Simulation summary

Within HSE06 hybrid DFT, Nb5In3 in Cmmm, #65 is found to have a volume of 19 Å³ per atom.
Within r2SCAN meta-GGA, Au6ZnGa in Cmmm is found to have a volume of 17 Å³ per atom.
MnTiSb2 in P-3m1, #164 was studied in HSE06 hybrid DFT, where its volume equals 22 Å³ per atom.
Within r2SCAN meta-GGA, TiBi in Pm-3m, #221 is found to have a volume of 22 Å³ per atom.